Formula	Space group	Case	Theory	Remark	DFT-RPBE adsorption energy E_ads of S [eV]
hexagonal Cu3In	P63/mmc	(0001) slab	RPBE	relaxed again to a volume 8% larger than its try's	-0.91